DFT results

| compound | space group | method | result |
|---|---|---|---|
| orthorhombic IrGa3 | Imm2, No. 44 | r²SCAN | ε2^inter(0.5 eV) 15; ε2^inter(0.75 eV) 16; ε2^inter(1 eV) 20; ε2^inter(1.25 eV) 23; ε2^inter(1.5 eV) 26; ε2^inter(2 eV) 23 |
| monoclinic Rh7Bi4S4 | C2/m, No. 12 | r²SCAN | ε2^inter(3 eV) 14; ε2^inter(5 eV) 7.4 |
| tetragonal Sr2Ag3AuZn4 | P-4m2, No. 115 | r²SCAN | ε2^inter(3 eV) 4.1; ε2^inter(5 eV) 3.9 |
| tetragonal Ba2MgGa4Al3 | P-4m2, No. 115 | r²SCAN | ε2^inter(0.5 eV) 50; ε2^inter(0.75 eV) 33; ε2^inter(1 eV) 21; ε2^inter(1.25 eV) 21; ε2^inter(1.5 eV) 22; ε2^inter(2 eV) 28 |
| orthorhombic RuPt | Pmmn, No. 59 | r²SCAN | ε2^inter(0.5 eV) 120; ε2^inter(0.75 eV) 112; ε2^inter(1 eV) 136; ε2^inter(1.25 eV) 101; ε2^inter(1.5 eV) 67; ε2^inter(2 eV) 36 |
| La5Ir2Zn5 | C2/m | r²SCAN | ε2^inter(3 eV) 12; ε2^inter(5 eV) 6.3 |
| tetragonal V3Ir2Pt | P4/mmm, No. 123 | r²SCAN | ε2^inter(3 eV) 26; ε2^inter(5 eV) 10 |
| monoclinic BaMg3In9 | C2/m, No. 12 | r²SCAN | ε2^inter(0.5 eV) 151; ε2^inter(0.75 eV) 94; ε2^inter(1 eV) 59; ε2^inter(1.25 eV) 43; ε2^inter(1.5 eV) 34; ε2^inter(2 eV) 25 |
| Eu3Ga8 | Immm | r²SCAN | ε2^inter(3 eV) 15; ε2^inter(5 eV) 7.3 |
| tetragonal Ni5GaSi | P4/mmm, No. 123 | r²SCAN | ε2^inter(3 eV) 8.9; ε2^inter(5 eV) 6.4 |
| Sc3Cu2Au | P-3m1 | r²SCAN | ε2^inter(0.5 eV) 88; ε2^inter(0.75 eV) 26; ε2^inter(1 eV) 12; ε2^inter(1.25 eV) 7.1; ε2^inter(1.5 eV) 7.1; ε2^inter(2 eV) 5.7 |
| cubic ScCuAuAl | F-43m, No. 216 | r²SCAN | ε2^inter(0.5 eV) 4.5; ε2^inter(0.75 eV) 19; ε2^inter(1 eV) 23; ε2^inter(1.25 eV) 35; ε2^inter(1.5 eV) 28; ε2^inter(2 eV) 16 |
| Zr6Sn2Si | P-62m | r²SCAN | ε2^inter(0.5 eV) 37; ε2^inter(0.75 eV) 31; ε2^inter(1 eV) 33; ε2^inter(1.25 eV) 33; ε2^inter(1.5 eV) 30; ε2^inter(2 eV) 17 |
| Li4Pt | I4/m | r²SCAN | ε2^inter(3 eV) 5.7; ε2^inter(5 eV) 2.7 |
| orthorhombic Sc4NiGe8 | Pmm2, No. 25 | r²SCAN | ε2^inter(3 eV) 17; ε2^inter(5 eV) 10 |
| Sr2Cu4BiAs3 | P-4m2 | r²SCAN | ε2^inter(0.5 eV) 45; ε2^inter(0.75 eV) 23; ε2^inter(1 eV) 13; ε2^inter(1.25 eV) 8.2; ε2^inter(1.5 eV) 5.5; ε2^inter(2 eV) 4.6 |
| rhombohedral Ba2Pd6GaB | R-3m, No. 166 | r²SCAN | ε2^inter(0.5 eV) 36; ε2^inter(0.75 eV) 29; ε2^inter(1 eV) 30; ε2^inter(1.25 eV) 21; ε2^inter(1.5 eV) 14; ε2^inter(2 eV) 20 |
| cubic Zr3AgO | Pm-3m, No. 221 | r²SCAN | ε2^inter(0.5 eV) 62; ε2^inter(0.75 eV) 42; ε2^inter(1 eV) 29; ε2^inter(1.25 eV) 25; ε2^inter(1.5 eV) 22; ε2^inter(2 eV) 20 |
| rock-salt ytterbium(II) sulfide | Fm-3m, No. 225 | r²SCAN | ε2^inter(0.5 eV) 25; ε2^inter(0.75 eV) 21; ε2^inter(1 eV) 12; ε2^inter(1.25 eV) 8.3; ε2^inter(1.5 eV) 6.3; ε2^inter(2 eV) 4.3 |
| trigonal ordered Rb0.5K0.5AuTe | P-3m1, No. 164 | r2SCAN+rVV10 | ε2^inter(0.5 eV) 14; ε2^inter(0.75 eV) 8.2; ε2^inter(1 eV) 5.9; ε2^inter(1.25 eV) 4.7; ε2^inter(1.5 eV) 4.1; ε2^inter(2 eV) 3.5 |
| YNiCu | P-6m2 | r²SCAN | ε2^inter(3 eV) 12; ε2^inter(5 eV) 4.8 |
| hexagonal ordered ZrZnIn0.5Al0.5 | P-6m2, No. 187 | r²SCAN | ε2^inter(3 eV) 15; ε2^inter(5 eV) 9.8 |
| Sr3Ga4Ge4 | C2/m | r²SCAN | ε2^inter(0.5 eV) 42; ε2^inter(0.75 eV) 24; ε2^inter(1 eV) 21; ε2^inter(1.25 eV) 15; ε2^inter(1.5 eV) 14; ε2^inter(2 eV) 18 |
| tetragonal TiMo8 | I4/mmm, No. 139 | r²SCAN | ε2^inter(3 eV) 23; ε2^inter(5 eV) 19 |